| compound | system | theory | remark | initial-state O 1s binding-energy shift (relative to its element's mean in the defect-free film) [eV] | initial-state O 1s binding-energy shift (relative to the same atom without the defect) [eV] |
|---|---|---|---|---|---|
| non-crystalline Ga-Zn oxide of metal composition Ga:Zn = 5:1 | O atom (bonded to 2 Ga and 1 Zn; 3.70 Å from the defect) at an O vacancy with one H 3.9 Å away (charge -1; as H on metal; the missing O was bonded to 2 Ga and 2 Zn; the metals nearest to the vacant site are Ga at 1.4 Å, Ga at 1.7 Å, Ga at 2.1 Å, Ga at 3.0 Å and Ga at 3.6 Å) | r2SCAN | not checked against measurements; a learned potential made the glass; metals trap two of the electrons; without the cell's charged background, about 0.2 eV higher per unit of positive charge; with the core hole its sign may differ | -0.38 | 0.09 |
| a-InGaZnO (In:Ga:Zn = 3:1:2) | O atom (bonded to 1 In and 3 Zn; 2.72 Å from the defect) at an O vacancy with one H 2.8 Å away (charge -1; as H on metal; the missing O was bonded to 1 In, 1 Ga and 2 Zn; the metals nearest to the vacant site are Ga at 1.5 Å, In at 1.8 Å, Zn at 2.7 Å, Zn at 2.9 Å and Zn at 3.0 Å) | r2SCAN | not checked against measurements; a learned potential made the glass; it may ionize in a larger cell; metals trap two of the electrons, and in HSE06 such forms are almost never as stable as charge +1; without the cell's charged background, about 0.2 eV higher per unit of positive charge; with the core hole its sign may differ | 0.18 | 0.06 |
| non-crystalline In-Ga oxide of metal composition In:Ga = 1:1 | O atom (bonded to 3 In and 1 Ga; 3.51 Å from the defect) at an O vacancy holding two H (charge +2; as one H on metal and a hydroxyl; the missing O was bonded to 3 Ga; nearest metals Ga at 1.9 Å, Ga at 2.0 Å, Ga at 2.4 Å, In at 3.3 Å and Ga at 3.3 Å) | r2SCAN | not checked against measurements; a learned potential made the glass; without the cell's charged background, about 0.2 eV higher per unit of positive charge; with the core hole its sign may differ | 0.04 | 0.13 |
| amorphous In-Ga oxide (In:Ga = 2:1) | O atom (bonded to 2 In and 1 Ga; to 3 In and 1 Ga without the defect; 2.95 Å from the defect) at an O vacancy (charge +2; the missing O was bonded to 1 In and 2 Ga; nearest metals Ga at 2.6 Å, In at 2.7 Å, In at 2.9 Å, Ga at 2.9 Å and Ga at 3.5 Å) | r2SCAN | not checked against measurements; a learned potential made the glass; includes a lasting rearrangement of the glass; without the cell's charged background, about 0.2 eV higher per unit of positive charge; with the core hole its sign may differ | 0.04 | 0.09 |
| amorphous Ga-Zn oxide (Ga:Zn = 2:1) | O atom (bonded to 3 Ga and 1 Zn; to 2 Ga and 1 Zn without the defect; 3.62 Å from the defect) at interstitial H (charge -1; as a hydroxyl; nearest metals Ga at 2.5 Å, Zn at 2.5 Å, Ga at 2.5 Å, Ga at 2.7 Å and Ga at 2.8 Å) | r2SCAN | not checked against measurements; a learned potential made the glass; metals trap two of the electrons; without the cell's charged background, about 0.2 eV higher per unit of positive charge; with the core hole its sign may differ | 0.34 | 0.18 |
| a-InGaZnO (In:Ga:Zn = 4:1:1) | O atom (bonded to 3 In and 1 Zn; 3.91 Å from the defect) at an O vacancy with one H 3.5 Å away (charge -1; as H on metal; the missing O was bonded to 2 In and 1 Ga; the metals nearest to the vacant site are In at 1.7 Å, In at 1.8 Å, In at 2.1 Å, In at 3.0 Å and In at 3.6 Å) | r2SCAN | not checked against measurements; a learned potential made the glass; it may ionize in a larger cell; metals trap two of the electrons, and in HSE06 such forms are almost never as stable as charge +1; without the cell's charged background, about 0.2 eV higher per unit of positive charge; with the core hole its sign may differ | 0.03 | 0.04 |
| a-InGaZnO (In:Ga:Zn = 1:3:6) | O atom (bonded to 1 Ga and 2 Zn; 3.22 Å from the defect) at an O vacancy (charge 0; the missing O was bonded to 1 Ga and 3 Zn; nearest metals Ga at 1.6 Å, Zn at 1.6 Å, Zn at 2.1 Å, Zn at 2.4 Å and Ga at 3.4 Å) | r2SCAN | not checked against measurements; a learned potential made the glass; with the core hole its sign may differ | -0.02 | -0.21 |
| amorphous In-Ga oxide (In:Ga = 1:5) | O atom (bonded to 3 Ga; 2.98 Å from the defect) at an O vacancy holding one H (charge -1; as H on metal; the missing O was bonded to 1 In and 2 Ga; nearest metals Ga at 1.6 Å, Ga at 2.0 Å, In at 2.2 Å, Ga at 3.3 Å and Ga at 3.3 Å) | r2SCAN | not checked against measurements; a learned potential made the glass; metals trap two of the electrons, and in HSE06 such forms are almost never as stable as charge +1; without the cell's charged background, about 0.2 eV higher per unit of positive charge; with the core hole its sign may differ | 0.02 | 0.15 |
| a-InGaZnO (In:Ga:Zn = 10:1:1) | O atom (bonded to 4 In; 3.55 Å from the defect) at an O vacancy (charge 0; the missing O was bonded to 3 In; nearest metals In at 2.1 Å, In at 2.2 Å, In at 2.8 Å, In at 3.6 Å and In at 3.6 Å) | r2SCAN | not checked against measurements; a learned potential made the glass; it may ionize in a larger cell; includes a lasting rearrangement of the glass; with the core hole its sign may differ | 0.43 | 0.62 |
| In2O3 (amorphous) | O atom (bonded to 3 In; 3.11 Å from the defect) at an O vacancy with one H 3.3 Å away (charge -1; as H on metal; the missing O was bonded to 3 In; the metals nearest to the vacant site are In at 1.4 Å, In at 1.9 Å, In at 2.3 Å, In at 3.1 Å and In at 3.8 Å) | r2SCAN | not checked against measurements; a learned potential made the glass; metals trap two of the electrons, and in HSE06 such forms are almost never as stable as charge +1; without the cell's charged background, about 0.2 eV higher per unit of positive charge; with the core hole its sign may differ | -0.41 | -0.36 |
| amorphous In-Ga-Zn oxide (In:Ga:Zn = 3:2:1) | O atom (bonded to 2 In and 1 Ga; 3.35 Å from the defect) at an O vacancy (charge +2; the missing O was bonded to 2 In and 1 Ga; nearest metals Ga at 2.3 Å, In at 2.5 Å, In at 2.6 Å, Zn at 2.9 Å and In at 3.1 Å) | r2SCAN | not checked against measurements; a learned potential made the glass; without the cell's charged background, about 0.2 eV higher per unit of positive charge; with the core hole its sign may differ | 0.03 | 0.06 |
| amorphous In-Ga oxide (In:Ga = 1:2) | O atom (bonded to 1 In and 2 Ga; to 1 In and 3 Ga without the defect; 2.04 Å from the defect) at an O vacancy (charge +2; the missing O was bonded to 2 In and 1 Ga; nearest metals Ga at 2.2 Å, In at 2.5 Å, Ga at 2.5 Å, In at 2.9 Å and In at 3.5 Å) | r2SCAN | not checked against measurements; a learned potential made the glass; without the cell's charged background, about 0.2 eV higher per unit of positive charge; with the core hole its sign may differ | -0.18 | -0.29 |